DFT results

Crystal & Symmetry & System & Method & Result \\
\hline
hexagonal WSi2 & P6222 & (10-12) surface & r²SCAN & E$_{surf}$ 2.01 J m-2 \\
trigonal La4 O4 Se1 Te1 & P$\bar{3}$m1 & - & r²SCAN & ΔH$_{f}$ -3.29 eV per atom \\
rhombohedral Ge3 Ni5 & R$\bar{3}$m & - & r²SCAN & shear modulus G 19 GPa; Young's modulus 54 GPa \\
tetragonal Mg1 Ru2 Si2 Zn1 & P$\bar{4}$m2 & (001) slab & r²SCAN & E$_{surf}$ 1.08 J m-2 \\
monoclinic Fe5 Pt4 & C2/m & - & r²SCAN & ΔH$_{f}$ -0.21 eV per atom \\
tetragonal Cd1 Ga2 Ge1 N4 & I$\bar{4}$2m & - & r²SCAN & ΔH$_{f}$ -0.31 eV per atom \\
CaMnFeO4 & Pnma & - & r²SCAN+U & ρ 4.75 g/cc \\
monoclinic Ga33 O47 & Pm & - & r²SCAN & shear modulus G 72 GPa; Young's modulus 188 GPa \\
tetragonal Ga2 Zr1 & I4$_{1}$/amd & - & r²SCAN & ΔH$_{f}$ -0.61 eV per atom \\
TaMo & Pm-3m & (110) surface & the study of adsorption in HSE06 (starting from r²SCAN's structures) & HSE06 adsorption energy of H -1.10 eV; HSE06 adsorption energy of N -2.10 eV; E$_{ads}$(H) − E$_{ads}$(N) (HSE06) 1.00 eV \\
monoclinic As9 Cs5 Cu15 O40 Rb10 Sb1 & Cm & Va$_{O}$ defect & the study of a defect (r²SCAN, against HSE06's band edges) & oxygen vacancy formation energy (oxygen-poor limit, E$_{F}$ at midgap) -0.47 eV \\
orthorhombic O5 Pb3 & Cmce & - & HSE & calculated minimum direct band gap 1.93 eV \\